crystal	system	functional	remark	result
Si vacancy near the interface of pseudomorphic Si₀.₅Ge₀.₅ on Si(001)	3.4 Å into the Si from interface 1, at a site bonded to 4 Si	TASK	one site in one model; the defect moves or rebonds away from this site; the same calculation in HSE06 missed its lab check	effective correlation energy U for defect charge q = 0 0.47 eV; effective correlation energy U for defect charge q = -1 0.11 eV
oxygen vacancy near the a-Al₂O₃/β-Ga₂O₃(2̄01) interface	2.6 Å into the amorphous Al2O3 from interface 2, at a site bonded to 3 Al	HSE06	one site in one model; includes a wider rearrangement of the stack; not converged with the cell's size; a lower structure may be missing; this method missed its lab check	effective correlation energy U for defect charge q = +1 -0.96 eV
N dopant at the O site of amorphous Ga-Zn-O with cation ratio Ga:Zn = 5:1	at an O site originally bonded to Ga at 1.83 Å, Ga at 1.86 Å, Ga at 1.93 Å	r2SCAN	a learned potential made the glass; not checked against measurements, and a related check on crystals missed; a single hole may be bound too weakly; one site in one model; includes a lasting rearrangement of the glass	effective correlation energy U_eff 0.47 eV
near-interface V_Si in the Si(001)/SiO₂ system, interface model 3	8.8 Å into the Si from interface 2, at a site bonded to 4 Si	HISS	one site in one model; the same calculation in HSE06 missed its lab check	effective correlation energy U for defect charge q = +1 0.40 eV
O₂ interstitial in amorphous InGaZnO₄ with a low mass density of 5.24 g cm⁻³	at a site beside a void where it rests at charge 0 as a triplet O2 molecule, with O bonded to no metal, and O bonded to no metal	HISS	a learned potential made the glass; not checked against measurements, and a related check on crystals missed; one site in one model	effective correlation energy U_eff 0.07 eV
interstitial O in amorphous In-Ga-Zn oxide (In:Ga:Zn = 3:2:1)	at a site where it rests at charge 0 as a peroxide ion, with O bonded to Ga at 1.93 Å, In at 2.28 Å, and O bonded to In at 2.25 Å	r2SCAN	a learned potential made the glass; not checked against measurements, and a related check on crystals missed; a single hole may be bound too weakly; one site in one model; includes a lasting rearrangement of the glass; a lower form of another sort isn't counted	effective correlation energy U_eff -1.41 eV
interstitial O in amorphous Ga-Zn oxide (Ga:Zn = 1:5)	at a site where it rests at charge 0 as a peroxide ion, with O bonded to Ga at 1.94 Å, Zn at 2.05 Å, Zn at 2.23 Å, and O bonded to Zn at 1.97 Å, Zn at 2.14 Å	HISS	a learned potential made the glass; not checked against measurements, and a related check on crystals missed; a single hole may be bound too weakly; one site in one model; a lower form of another sort isn't counted	effective correlation energy U_eff -0.41 eV
N occupying the oxygen site in amorphous 1:2:1 In-Ga-Zn oxide	at an O site originally bonded to Ga at 1.85 Å, Zn at 1.94 Å, In at 2.27 Å	r2SCAN	a learned potential made the glass; not checked against measurements, and a related check on crystals missed; a single hole may be bound too weakly; one site in one model	effective correlation energy U_eff 1.14 eV
an interstitial O2 molecule in amorphous In-Ga oxide (In:Ga = 2:1)	at a site beside a void where it rests at charge 0 as a triplet O2 molecule, with O bonded to no metal, and O bonded to In at 2.62 Å	HSE06	a learned potential made the glass; not checked against measurements, and a related check on crystals missed; one site in one model	effective correlation energy U_eff -0.12 eV
O interstitial near the amorphous Al₂O₃/amorphous InGaZn₄O₇ interface	7.0 Å into the amorphous InGaZn4O7 from interface 2, bonded to 1 In + 3 Zn at charge +2, bonded to 1 Ga + 2 In + 1 Zn at charge -2	HISS	one site in one model; the defect moves or rebonds away from this site; the same calculation in HSE06 missed its lab check	effective correlation energy U for defect charge q = +1 0.10 eV; effective correlation energy U for defect charge q = 0 1.06 eV
N occupying the oxygen site in amorphous 1:3:2 In-Ga-Zn oxide	at an O site originally bonded to Ga at 1.86 Å, Ga at 1.87 Å, Ga at 2.19 Å, In at 2.30 Å	HSE06 (relaxed in HSE06)	a learned potential made the glass; not checked against measurements, and a related check on crystals missed; one site in one model; includes a lasting rearrangement of the glass	effective correlation energy U_eff -0.71 eV
intact O₂ molecule in the interstitial space of amorphous In–Ga–Zn oxide (In/Ga/Zn = 1/3/6)	at a site beside a void where it rests at charge 0 as a triplet O2 molecule, with O bonded to no metal, and O bonded to no metal	HSE06	a learned potential made the glass; not checked against measurements, and a related check on crystals missed; one site in one model; includes a lasting rearrangement of the glass	effective correlation energy U_eff -0.50 eV
near-interface Si dangling bond with three N back-bonds at Si₃N₄ on both polar faces of Al₀.₂₅Ga₀.₇₅N	5.1 Å into the amorphous Si3N4 from interface 2, the N face, (000-1), of Al0.25Ga0.75N against Si3N4	HSE06	one site in one model; this method missed its lab check	effective correlation energy U for defect charge q = 0 1.33 eV
an O vacancy near the interface of amorphous Al2O3 on amorphous InGa3Zn2O8	5.2 Å into the amorphous Al2O3 from interface 1, at a site bonded to 4 Al	TASK	one site in one model; a lower structure may be missing; the same calculation in HSE06 missed its lab check	effective correlation energy U for defect charge q = +1 0.19 eV
O interstitial in amorphous In-Zn-O (In:Zn = 5:1)	at a site where it rests at charge 0 as a peroxide ion, with O bonded to In at 2.19 Å, In at 2.20 Å, In at 2.64 Å, and O bonded to In at 2.13 Å, In at 2.29 Å	HSE06	a learned potential made the glass; not checked against measurements, and a related check on crystals missed; a single hole may be bound too weakly; one site in one model; includes a lasting rearrangement of the glass	effective correlation energy U_eff -0.62 eV
C interstitial near the SiO₂/4H-SiC(112̄0) interface	0.9 Å into the 4H-SiC from interface 1, bonded to 1 C + 2 Si at charge +2, bonded to 1 C + 3 Si at charge -2	r2SCAN	one site in one model; a lower state of another sort isn't counted; the defect moves or rebonds away from this site; not converged with the cell's size; the same calculation in HSE06 missed its lab check	effective correlation energy U for defect charge q = -1 0.00 eV